1. Hf4ZrC2N3 [I4mm], (110) surface, 9.1 Å film: HISS E_vac − EF 2.34 eV
2. orthorhombic ordered Sc0.75In0.25N(1 0 0) [Pmmn, No. 59], 8.0 Å thin film: HSE12 electron affinity (EA) 3.46 eV
3. rhombohedral FrICl2 [R-3m, No. 166]: LAK (remark: doubtful: it includes the strain energy of another functional's geometry) ΔHf -1.40 eV/atom
4. cubic CaYAgAl [F-43m, No. 216]: DFT (PBEsol) mean density of states in a window of roughly ±0.4 eV centred on EF 0.593 states/eV per atom
5. tetragonal YIrSi3 [I4mm, No. 107], gallium-on-silicon substitution (5-fold site), on 1 of 15 sublattice sites: hybrid DFT (HSE06) substitution energy 0.27 eV
6. monoclinic Mn2Fe [C2/m, No. 12]: DFT (PBEsol) mean density of states in a window of roughly ±0.2 eV centred on EF 1.130 states/eV per atom
7. KCl2 [C2/m], (001) surface, 8.8 Å film: DFT (LDA) calculated E_gap 2.54 eV
8. monoclinic CoTeBr [C2/m, No. 12], sheet, 1L: PBEsol+DMFT largest lasting magnetic moment of any d shell in the paramagnetic regime 0.071 μB, largest instantaneous d-electron local moment 1.341 μB
9. tetragonal Re2Pd5Cu [I4/mmm, No. 139]: DFT (PBEsol) cell length a 5.432 Å, length of lattice vector c 7.659 Å, density ρ 14.23 g/cm³, average nearest-neighbor distance 2.712 Å, average distance between Re and its 12 nearest neighbours 2.713 Å
10. Ca2RhGeSn [C2/m], (010) surface, 8.8 Å film: hybrid DFT (HSE06) (remark: doubtful: it includes the strain energy of another functional's geometry) γ_surf 1.01 J/m^2
11. Zr3NO [R-3], (0001) surface, 5.2 Å film: DFT (PBEsol) γ_surf 1.73 J/m^2
12. tetragonal Nb2Ir2In(1 0 0) [P4/mbm, No. 127], 7.7 Å thin film: hybrid DFT (HSE06) calculated E_gap 0.00 eV
13. rhombohedral SrCaTi2F12 [R-3m, No. 166]: PET-MAD-S 1.6 (machine-learned potential) largest normal-mode wavenumber at the simulation cell's Brillouin-zone center 639.9 cm⁻¹
14. monoclinic copper cadmium germanium selenide [Pc, No. 7], neutral germanium on the cadmium site, 32-atom supercell, elemental reference states: DFT (LDA) (remark: doubtful: it includes the strain energy of another functional's geometry) formation energy 1.42 eV
15. tetragonal MgTi2Rh3 [P4/mmm, No. 123], neutral titanium on the rhodium site (next to 4 Mg, 6 Rh and 4 Ti), 24-atom supercell, elemental reference states: MACE-MPA-0 (machine-learned potential) formation energy 2.12 eV
16. Mg2In9Ga [P4/mmm], neutral In interstitial, 24-atom cell: DFT (PBEsol) (remark: doubtful) mean density of states in a window of roughly ±0.4 eV centred on EF 0.386 states/eV per atom